Computed values

Ta4Nb3Re (P4/mmm)
functional: r2SCAN meta-GGA
average Bader charge of Ta: 0.24 e
average Bader charge of Nb: 0.12 e
average Bader charge of Re: -1.30 e

Ba3CeVS6 (R-3c, #167)
functional: r²SCAN+rVV10
average Bader charge of Ba: 1.48 e
average Bader charge of Ce: 1.87 e
average Bader charge of V: 1.42 e
average Bader charge of S: -1.29 e

CuNi3O4 (Cmmm)
functional: r²SCAN+U
average Bader charge of Cu: 1.18 e
average Bader charge of Ni: 1.30 e
average Bader charge of O: -1.27 e

HfNi7As2 (I4/mmm, #139)
functional: r2SCAN meta-GGA
average Bader charge of Hf: 1.61 e
average Bader charge of Ni: -0.15 e
average Bader charge of As: -0.29 e

ScHf2Rh (Immm, #71)
functional: r2SCAN meta-GGA
average Bader charge of Sc: 1.46 e
average Bader charge of Hf: 0.40 e
average Bader charge of Rh: -2.26 e

UOBr (R-3m, #166)
functional: r²SCAN+rVV10
average Bader charge of U: 2.07 e
average Bader charge of O: -1.39 e
average Bader charge of Br: -0.68 e

La3Ag9Al2 (Immm, #71)
functional: r2SCAN meta-GGA
average Bader charge of La: 1.52 e
average Bader charge of Ag: -0.66 e
average Bader charge of Al: 0.66 e

SrMg2Al (Cmcm, #63)
functional: r2SCAN meta-GGA
average Bader charge of Sr: 1.26 e
average Bader charge of Mg: 0.82 e
average Bader charge of Al: -2.89 e

KEr(NH2)4 (C2/c, #15)
functional: r2SCAN meta-GGA
average Bader charge of K: 0.84 e
average Bader charge of Er: 2.17 e
average Bader charge of N: -1.38 e
average Bader charge of H: 0.32 e

Rb2Na4Co2O5 (P4_2/mnm, #136)
functional: r²SCAN+U
average Bader charge of Rb: 0.77 e
average Bader charge of Na: 0.86 e
average Bader charge of Co: 1.01 e
average Bader charge of O: -1.40 e

Ru-1212 (P4/mbm, #127)
functional: r²SCAN+U
average Bader charge of Sr: 1.64 e
average Bader charge of Gd: 2.14 e
average Bader charge of Cu: 1.12 e
average Bader charge of Ru: 2.10 e
average Bader charge of O: -1.22 e

cesium nickel ferrocyanide (Fm-3m, #225)
functional: r2SCAN meta-GGA
average Bader charge of Cs: 0.91 e
average Bader charge of Ni: 1.40 e
average Bader charge of Fe: 1.04 e
average Bader charge of C: 0.81 e
average Bader charge of N: -1.52 e

La2PdAu3Sn2 (P3m1)
functional: r2SCAN meta-GGA
average Bader charge of La: 1.66 e
average Bader charge of Pd: -0.71 e
average Bader charge of Au: -0.96 e
average Bader charge of Sn: 0.13 e

Sr2Ca (I4/mmm, #139)
functional: r2SCAN meta-GGA
average Bader charge of Sr: 0.43 e
average Bader charge of Ca: -0.85 e

NaRhF4 (P21/c)
functional: r2SCAN meta-GGA
average Bader charge of Na: 0.91 e
average Bader charge of Rh: 1.69 e
average Bader charge of F: -0.65 e

Ag3TeF7 (Cmc2_1, #36)
functional: r2SCAN meta-GGA
average Bader charge of Ag: 0.79 e
average Bader charge of Te: 2.74 e
average Bader charge of F: -0.73 e

Y3Mg3IrPt2 (P-62m, #189)
functional: r2SCAN meta-GGA
average Bader charge of Y: 1.67 e
average Bader charge of Mg: 1.45 e
average Bader charge of Ir: -3.77 e
average Bader charge of Pt: -2.79 e

Sc2HfGa (P4/mmm, #123)
functional: r2SCAN meta-GGA
average Bader charge of Sc: 1.27 e
average Bader charge of Hf: -1.03 e
average Bader charge of Ga: -1.50 e

Co3Ni2Pd (C2/m, #12)
functional: r2SCAN meta-GGA
average Bader charge of Co: 0.20 e
average Bader charge of Ni: -0.04 e
average Bader charge of Pd: -0.51 e

MnIrSi (Pnma, #62)
functional: r2SCAN meta-GGA
average Bader charge of Mn: 0.93 e
average Bader charge of Ir: -2.05 e
average Bader charge of Si: 1.12 e

ScMgCu2 (P4/mmm, #123)
functional: r2SCAN meta-GGA
average Bader charge of Sc: 1.50 e
average Bader charge of Mg: 1.53 e
average Bader charge of Cu: -1.51 e

La5ScZn6 (Immm, #71)
functional: r2SCAN meta-GGA
average Bader charge of La: 1.09 e
average Bader charge of Sc: 1.43 e
average Bader charge of Zn: -1.15 e

Sr2ScNi9 (R-3m, #166)
functional: r2SCAN meta-GGA
average Bader charge of Sr: 1.16 e
average Bader charge of Sc: 1.67 e
average Bader charge of Ni: -0.44 e

Ba2YScTe5 (Cmc21)
functional: r²SCAN+rVV10
average Bader charge of Ba: 1.41 e
average Bader charge of Y: 1.87 e
average Bader charge of Sc: 1.68 e
average Bader charge of Te: -1.27 e